## clean ruthenium (0001) versus OH-terminated amorphous SiO₂ (4.1 OH/nm²), initial uptake of dicarbonyl(methylcyclopentadienyl)(nitrosyl)molybdenum with no inhibitor, precursor pressure at the surface 10 Pa
transition-state theory on optB88-vdW//r²SCAN+rVV10 (no better than guessing on published processes) results
remark: r2SCAN+rVV10 missed its lab check on sticking probabilities; first steps on ideal surfaces, not a film's selectivity; one patch of a glass that a learned potential made; the limits are for a further step that takes 1 s or no time; the slab has a lower form; this approach missed its lab check on selectivity; uptake on Ru(0001) may be too high
lower limit of the common logarithm of the Ru(0001)-to-SiO₂ uptake-rate ratio at 150 °C: 0.0
upper end of the range of log10(rate on Ru(0001) / rate on SiO₂) for uptake at 150 °C: 11.1